Calculated properties

Mn(OH)3 (space group P63); r2SCAN+rVV10; largest local moment: 3.48 μ_B; μ_0M_s: 0.91 T; unsigned degree of spin polarisation at E_F: 100 %; energy advantage of parallel spin alignment over the best alternative arrangement: 37 meV per magnetic atom
GaTcI3Cl4 (space group P21/m); r2SCAN+rVV10; largest local moment: 2.01 μ_B; μ_0M_s: 0.00 T; energy advantage of parallel spin alignment over the best alternative arrangement: -202 meV per magnetic atom
K4Re2OCl10 (space group I4/mmm); DFT-r2SCAN; largest local moment: 1.06 μ_B; μ_0M_s: 0.00 T; energy advantage of parallel spin alignment over the best alternative arrangement: -302 meV per magnetic atom
Cs4NiO2Br3 (space group P-1); r2SCAN+U (remark: the magnetic order is undecided); largest local moment: 0.81 μ_B; μ_0M_s: 0.03 T; energy advantage of parallel spin alignment over the best alternative arrangement: 0.0 meV per magnetic atom
NiVN (space group P4/nmm); DFT-r2SCAN; largest local moment: 0.41 μ_B; μ_0M_s: 0.00 T; unsigned degree of spin polarisation at E_F: 0.0 %; energy advantage of parallel spin alignment over the best alternative arrangement: -2 meV per magnetic atom
AgFeOBr2 (space group P21/m); r2SCAN+U+rVV10; largest local moment: 3.87 μ_B; μ_0M_s: 0.00 T; energy advantage of parallel spin alignment over the best alternative arrangement: -105 meV per magnetic atom
U2Ni12P7 (space group P-6); DFT-r2SCAN (remark: the magnetic order is undecided); largest local moment: 2.07 μ_B; μ_0M_s: 0.01 T; unsigned degree of spin polarisation at E_F: 9 %; energy advantage of parallel spin alignment over the best alternative arrangement: -9 meV per magnetic atom
V3Zn5Al4 (space group I4/mmm); DFT-r2SCAN; largest local moment: 0.93 μ_B; μ_0M_s: 0.00 T; unsigned degree of spin polarisation at E_F: 0.0 %; energy advantage of parallel spin alignment over the best alternative arrangement: -4 meV per magnetic atom
CsCrH2 (space group I-42d); r2SCAN+rVV10; largest local moment: 3.03 μ_B; μ_0M_s: 0.00 T; energy advantage of parallel spin alignment over the best alternative arrangement: -48 meV per magnetic atom
LiMoCl4 (space group P2/c); r2SCAN+rVV10; largest local moment: 1.95 μ_B; μ_0M_s: 0.00 T
Na2CrMoS4 (space group P3m1); DFT-r2SCAN; largest local moment: 2.75 μ_B
Li2MnI4 (space group I-42m); r2SCAN+U (remark: the magnetic order is undecided); largest local moment: 4.54 μ_B; μ_0M_s: 0.23 T; energy advantage of parallel spin alignment over the best alternative arrangement: 0.0 meV per magnetic atom